DFT results

When a dilute solid solution of iron in yttrium hexaboride (Pm3̄m) is calculated with DFT (r2SCAN) (remark: it replaces Y; with a chemical potential of -3.23 eV for the replaced atom), the heat of solution with respect to the pure elemental solute is 1.22 eV.
When a dilute Ti solute in NbP (I41md) is calculated with DFT (r2SCAN) (remark: it replaces Nb; with a chemical potential of -2.11 eV for the replaced atom), the heat of solution with respect to the pure elemental solute is -2.08 eV.
We ran DFT (r2SCAN) on a dilute solid solution of indium in Sr₃Ir₄Ga₄ (I4̄3m) (remark: it replaces Ga; with a chemical potential of -1.1 eV for the replaced atom) and found that its heat of solution with respect to the pure elemental solute is -0.41 eV.
We ran DFT (r2SCAN) on a dilute Pd solute in Sc3Mg2In (P-3m1) (remark: it replaces In; with a chemical potential of -1.24 eV for the replaced atom) and found that its heat of solution with respect to the pure elemental solute is -1.52 eV.
We ran DFT (r2SCAN) on a dilute As solute in orthorhombic Cu2GeSe3 (Imm2) (remark: it replaces Se; with a chemical potential of -0.48 eV for the replaced atom) and found that its heat of solution with respect to the pure elemental solute is -0.13 eV.
We ran DFT (r2SCAN) on a dilute C substitutional on Si (CSi) in D8m pentamolybdenum trisilicide (remark: with a chemical potential of -0.75 eV for the replaced atom) and found that its heat of solution with respect to the pure elemental solute is 2.33 eV.
When a dilute solid solution of yttrium in body-centered cubic columbium is calculated with DFT (r2SCAN) (remark: it replaces Nb), the heat of solution with respect to the pure elemental solute is 1.64 eV, the solution enthalpy at the solid solubility limit is 1.64 eV, the volume change is 9.3 Å³ per solute atom and the strongest solute–vacancy binding energy among neighboring sites is 1.11 eV.
We ran r²SCAN+rVV10 on a dilute In solute in MoTe2 (P21/m) (remark: it replaces Te; with a chemical potential of -0.29 eV for the replaced atom) and found that its heat of solution with respect to the pure elemental solute is 0.76 eV.
When a dilute Rh solute in rock-salt ZrN (Fm-3m) is calculated with DFT (r2SCAN) (remark: it replaces Zr; with a chemical potential of -2.72 eV for the replaced atom), the heat of solution with respect to the pure elemental solute is 2.00 eV.
When a dilute Ga solute in La3In4Ge (I4/mcm) is calculated with DFT (r2SCAN) (remark: it replaces Ge; with a chemical potential of -0.89 eV for the replaced atom), the heat of solution with respect to the pure elemental solute is -0.56 eV.
We ran DFT (r2SCAN) on a dilute solid solution of cobalt in eta2-CuAl (remark: it replaces Cu; with a chemical potential of -0.32 eV for the replaced atom) and found that its heat of solution with respect to the pure elemental solute is -0.80 eV.
We ran DFT (r2SCAN) on a dilute solid solution of sulfur in MnP-type nickel monosilicide (Pnma) (remark: it replaces Si; with a chemical potential of -0.31 eV for the replaced atom) and found that its heat of solution with respect to the pure elemental solute is 0.71 eV.
We ran DFT (r2SCAN) on a dilute W solute in Ru5Si3 (Pbam) (remark: it replaces Si; with a chemical potential of -1.32 eV for the replaced atom) and found that its heat of solution with respect to the pure elemental solute is -0.83 eV.
When a dilute Hf solute in Ti3SiC2 (P63/mmc) is calculated with DFT (r2SCAN) (remark: it replaces Ti; with a chemical potential of -1.5 eV for the replaced atom), the heat of solution with respect to the pure elemental solute is -1.30 eV.
When a dilute solid solution of manganese in Sc₂RuAl₃ (P6₃/mmc) is calculated with DFT (r2SCAN) (remark: it replaces Ru; with a chemical potential of -1.65 eV for the replaced atom), the heat of solution with respect to the pure elemental solute is -0.52 eV.
We ran DFT (r2SCAN) on a dilute solid solution of calcium in TiSi2-type titanium digermanide (remark: it replaces Ti; with a chemical potential of -1.33 eV for the replaced atom) and found that its heat of solution with respect to the pure elemental solute is 0.70 eV.
We ran DFT (r2SCAN) on a dilute solid solution of copper in WC-type niobium(III) nitride (remark: it replaces Nb; with a chemical potential of -1.63 eV for the replaced atom) and found that its heat of solution with respect to the pure elemental solute is 2.56 eV.
When a dilute solid solution of tin in TaRhGe (Pnma) is calculated with DFT (r2SCAN) (remark: it replaces Ge; with a chemical potential of -0.69 eV for the replaced atom), the heat of solution with respect to the pure elemental solute is 0.88 eV.
When a dilute solid solution of arsenic in MnFeGe (P3̄m1) is calculated with DFT (r2SCAN) (remark: it replaces Ge; with a chemical potential of -0.2 eV for the replaced atom), the heat of solution with respect to the pure elemental solute is -0.22 eV.
We ran DFT (r2SCAN) on a dilute Mo solute in delta-WN (P-6m2) (remark: it replaces W; with a chemical potential of 0.0 eV for the replaced atom) and found that its heat of solution with respect to the pure elemental solute is -0.64 eV.
We ran DFT (r2SCAN) on a dilute solid solution of zinc in Ca₃Rh₈B₆ (Fmmm) (remark: it replaces B; with a chemical potential of -1.11 eV for the replaced atom) and found that its heat of solution with respect to the pure elemental solute is 0.14 eV.
When a dilute solid solution of phosphorus in dinickel silicide (Pnma) is calculated with DFT (r2SCAN) (remark: it replaces Si; with a chemical potential of -1.27 eV for the replaced atom), the heat of solution with respect to the pure elemental solute is -0.88 eV.
When a dilute solid solution of silicon in epsilon-Fe₅Al₈ is calculated with DFT (r2SCAN) (remark: it replaces Al; with a chemical potential of -0.25 eV for the replaced atom), the heat of solution with respect to the pure elemental solute is -0.15 eV.
We ran DFT (r2SCAN) on a dilute Hf substitutional on vanadium (Hf_V) in rock-salt vanadium(III) nitride (Fm3̄m) (remark: with a chemical potential of -1.42 eV for the replaced atom) and found that its heat of solution with respect to the pure elemental solute is -2.70 eV.